First-principles data

Within ωB97M-V//ωB97X-D3(BJ), the bimolecular gas-phase exchange WO(CH3)2F2 + Al(CH3)3 → WO(CH3)3F + Al(CH3)2F is found to have an Eckart tunnelling factor κ at 100 °C for the highest TS of 1, an Eckart tunnelling factor κ at 200 °C for the highest TS of 1, an Eckart tunnelling factor κ at 300 °C for the highest TS of 1 and an Eckart tunnelling factor κ at 400 °C for the highest TS of 1.